trigonal Hf3CN2 [P-3m1] was studied in PET-OMAD-S (machine-learned potential), where its lowest optical phonon at the zone centre (negative if imaginary) equals 103.1 cm⁻¹. Sr2AgCuSe4 [C2/m] was studied in MACE-MPA-0 (machine-learned potential), where its lowest optical phonon at the zone centre (negative if imaginary) equals -30.80 cm⁻¹.